perovskite SrZrO3 with 2 Na substituting for Sr and 1 O vacancy per 8 formula units, lowest-energy ordering sampled, stress-free Pm structure, pseudocubic axes labeled so that a ≤ b ≤ c by PBEsol on r²SCAN+rVV10 geometries (remark: not checked against measurements) → site-averaged aa component of the Zr Born effective charge tensor 5.85 e, site-averaged b-axis Born effective charge of zirconium 5.88 e, mean zirconium Born dynamical charge along c 5.40 e, site-averaged aa component of the O Born effective charge tensor -2.77 e, site-averaged b-axis Born effective charge of oxygen -2.78 e, mean oxygen Born dynamical charge along c -2.63 e
La/N co-doped BaZrO3 perovskite (1 La replacing Ba and 1 N replacing O per 8 f.u.), most favorable arrangement found, cell and ions relaxed, space group C2, referred to pseudo-cubic axes a ≤ b ≤ c by PBEsol on r²SCAN+rVV10 geometries (remark: not checked against measurements) → site-averaged aa component of the Zr Born effective charge tensor 5.99 e, site-averaged b-axis Born effective charge of zirconium 5.99 e, mean zirconium Born dynamical charge along c 6.18 e, site-averaged aa component of the O Born effective charge tensor -2.97 e, site-averaged b-axis Born effective charge of oxygen -2.97 e, mean oxygen Born dynamical charge along c -2.92 e